HSE06 hybrid DFT gives V_O plus 2 N replacing 2 neighboring O, near the a-SiO$_{2}$/a-InGaZnO$_{4}$ heterointerface (0.3 Å into the a-SiO$_{2}$ from interface 1) (remark: one site in one model; involves a charge at which two N have bonded as N2 or its anion; this method missed its lab check) an isotropic hyperfine coupling constant A$_{iso}$ of the 14N nucleus with the most spin density, charge state +5 of 29.2 MHz.
PBEsol on HSE06 geometries predicts that Zr replacing Al next to N replacing O (Zr$_{Al}$–N$_{O}$) in α-Al$_{2}$O$_{3}$ (charge +1, spin 1/2, about C1 symmetry, nucleus: Zr with 5 O at 1.97 to 2.17 Å and 1 N at 2.18 Å, part of the defect, 2.18 Å from the atom with the most spin) (remark: the isotropic part lacks core polarization) has a ⁹¹Zr anisotropic hyperfine coupling constant b (A∥ = a + 2b) of -12.2 MHz.
detailed balance with unit sticking on optB88-vdW//rev-vdW-DF2 predicts that Al(CH$_{3}$CH(CH$_{2}$)CH$_{3}$)2(Me-amd)(ads) on CoAl(110) (Al/Co termination) (Me-amd: N,N'-dimethylacetamidinate) (remark: the same calculation in rev-vdW-DF2 missed its lab check on binding energies; the program warned about an electronic state) has a log10 of the thermal desorption rate constant k$_{des}$ in s⁻¹ at 200 °C of -1.5 and a log10 of the thermal desorption rate constant k$_{des}$ in s⁻¹ at 300 °C of 2.5.
LAK on r²SCAN geometries predicts that an O atom (bonded to 2 Ga and 2 Zn; 3.91 Å from the defect) at an O vacancy (charge 0; the missing O was bonded to 2 Ga and 1 Zn; nearest metals Ga at 1.0 Å, Ga at 2.0 Å, Zn at 2.4 Å, Zn at 3.1 Å and Zn at 3.6 Å) in amorphous oxide with a metal composition of In:Ga:Zn = 1:3:6 (remark: such values missed their lab check; a learned potential made the glass) has a ¹⁷O quadrupole coupling C_Q (eQV_zz/h) of 2.24 MHz.
LAK on r²SCAN geometries gives an O atom (neighbours In at 2.12 Å (which has 5 O), In at 2.16 Å (5 O), In at 2.27 Å (5 O), In at 2.34 Å (4 O); 3.14 Å from the defect) at an O vacancy with one H 2.3 Å away (charge -1; as H on metal; the missing O was bonded to 4 In; the metals nearest to the vacant site are Ga at 1.6 Å, In at 2.2 Å, In at 2.3 Å, In at 2.6 Å and In at 3.7 Å) in amorphous InGaO_x (In/Ga = 3/1) (remark: such values missed their lab check; a learned potential made the glass; it may ionize in a larger cell; metals trap two of the electrons, and in HSE06 such forms are almost never as stable as charge +1) a ¹⁷O quadrupole coupling C_Q (eQV_zz/h) of -2.15 MHz and a quadrupolar asymmetry of 0.60.
r²SCAN on HSE06 geometries predicts that Ti on Zr's site next to a vacancy of O in monoclinic ZrO2 [P21/c] (charge +1, spin 1/2, on the O site with 3 Zr at a mean 2.09 Å, about C1 symmetry, nucleus: O with 1 Ti at 2.12 Å and 3 Zr at 2.14 to 2.25 Å, 2.12 Å from the atom with the most spin) has an electric quadrupole interaction constant eQV_zz/h of O-17 of 0.33 MHz and a Voronoi spin population of the atom of 0.016 electrons.
rev-vdW-DF2 predicts that subsurface N interstitial at the Si-terminated (112) surface of tetragonal WSi$_{2}$ (nitrogen overlayer of 4.8 atoms/nm² (4 per cell), most loosely bound atom at its most stable interstitial site 2.15–4.3 Å deep, others left adsorbed) (remark: this method missed its lab check on pure metals) has an energy relative to the adsorbed state N* of 2.90 eV.
r²SCAN+rVV10 predicts that the band of the torsion of CH3 bonded to N (mixed with the skeletal bend at Hf bonded to three N and two O; skeletal bend at N bonded to two C and Hf; one mode per cell) at the reacting site after the step O-H* + HfCp(NMe2)3 → O-Hf(NMe2)3* + CpH on α-cristobalite SiO2(101) with 4.9 single silanols per nm² (1.6 nm² cell) (remark: not checked against measurements; the product may have lower forms; less sure, as it couples to atoms that were held) has a per-cell infrared absorption intensity for light polarized normal to the surface of 5.2 km/mol.
HSE06-D3(BJ)//r²SCAN+rVV10 predicts that the ligand transfer F* + Si(CH3)4 → CH3* + SiF(CH3)3, which hands CH3 to a top Ga atom (originally bonded to 5 F) on amorphous GaF3 (1.39 nm² cell) (remark: r2SCAN+rVV10 missed its lab check on barriers; one site of one small amorphous model; the product has a lower form) has a highest overall barrier between any state and a later state, with the desorption step counted of 1.25 eV.
r2SCAN meta-GGA gives GeTe [R3m] (polar rhombohedral structure, uniaxial tension along [2-1-10], other stresses relaxed) (remark: past the first instability in r2SCAN) an E$_{strain}$ at tensile strain ε = 20% of 171.7 meV/atom, an E$_{strain}$ at tensile strain ε = 22.5% of 203.6 meV/atom, an E$_{strain}$ at tensile strain ε = 25% of 234.9 meV/atom and an E$_{strain}$ at tensile strain ε = 27.5% of 264.9 meV/atom.
RPBE gives diffusion of the pair of substitutional B and a vacancy on Si sites along the (103)[010] symmetric tilt grain boundary in C11b MoSi2 (remark: not checked against measurements) an E$_{m}$ along [010] of 1.18 eV, an E$_{m}$ along [-301] of 2.12 eV, a migration barrier along the easiest direction, referenced to bulk of 0.63 eV and a migration barrier in the easiest direction minus the bulk's, plus the segregation energy of -1.34 eV.
HSE06 hybrid DFT predicts that In replacing Ga next to Fe replacing Ga (In$_{Ga}$–Fe$_{Ga}$) in wurtzite GaN [P6$_{3}$mc] (charge 0, spin 5/2, about Cs symmetry, nucleus: Ga with 4 N at 1.94 to 1.95 Å, 3.15 Å from the atom with the most spin, mean of 2 alike) (remark: the isotropic part lacks core polarization) has an A$_{iso}$(⁶⁹Ga) of 6.36 MHz and an anisotropic part (A∥ − a$_{iso}$)/2 of the ⁶⁹Ga hyperfine interaction of 0.95 MHz.